Simulation summary

Task: estimate the r2SCAN+rVV10 result for a neutral C interstitial in BaIr2B2 (I4/mmm) (25-atom cell).
Answer: average DOS within approximately ±0.4 eV of the Fermi level 0.304 states/eV per atom